When AuWS₂ (space group P6₃/mmc, no. 194) is calculated with DFT-PBE, the heat of formation is -0.42 eV per atom.

We ran r2SCAN+rVV10 on Lu₂MgSe₄ (space group I4̄m2, no. 119) and found that its heat of formation is -1.83 eV per atom.

When barium titanium trisulfide (BaTiS₃) (space group P2₁, no. 4) is calculated with DFT-r2SCAN, the heat of formation is -1.95 eV per atom.

We ran r2SCAN+rVV10 on Li₂NiMn₃O₈ (space group R3̄m, no. 166) and found that its heat of formation is -2.08 eV per atom.

We ran DFT-r2SCAN on Y₂Pt₃Si (space group P1̄, no. 2) (NSP calculation) and found that its heat of formation is -1.27 eV per atom.

We ran DFT-r2SCAN on GdZrAu₂Ga₂ (space group P6̄m2, no. 187) and found that its heat of formation is -0.77 eV per atom.

When CaAuIn (space group Pnma) is calculated with DFT-PBE, the heat of formation is -0.68 eV per atom.

When BeGa₂SnAs₄ (space group I4̄, no. 82) is calculated with DFT-r2SCAN, the heat of formation is -0.35 eV per atom.

We ran DFT-PBE on Li6BaNiO6 (space group R-3m) and found that its heat of formation is -1.71 eV per atom.

We ran DFT-r2SCAN on NaSr2GdTe4 (space group R-3m) and found that its heat of formation is -1.67 eV per atom.

When CsMn₂AsS (space group I4mm, no. 107) is calculated with DFT-r2SCAN, the heat of formation is -0.97 eV per atom.

We ran DFT-r2SCAN on V₂W₃C₅ (space group P6̄m2, no. 187) and found that its heat of formation is -0.24 eV per atom.

When Ba₂BiCoO₆ (space group P4₂/mnm, no. 136) is calculated with r2SCAN+U, the heat of formation is -2.00 eV per atom.

We ran DFT-r2SCAN on Ba₃SnRe₂O₉ (space group P4/mmm, no. 123) and found that its heat of formation is -2.35 eV per atom.

When Tb₃HO₄ (space group P6̄m2, no. 187) is calculated with DFT-PBEsol, the heat of formation is -3.04 eV per atom.

When Nb₃Mn₁₀Fe₂B₄ (space group Immm, no. 71) is calculated with DFT-r2SCAN, the heat of formation is -0.28 eV per atom.